DFT-PBEsol gives boron monoarsenide [#216] (under a constant hydrostatic pressure of 8 GPa, in tension along [111], other stresses relaxed, stress and strain counted from the hydrostatic state) a Cauchy stress at 15% tensile strain of 37.4 GPa, a Cauchy stress at 17.5% tensile strain of 38.5 GPa, a Cauchy stress at 20% tensile strain of 37.7 GPa and a Cauchy stress at 22.5% tensile strain of 32.7 GPa.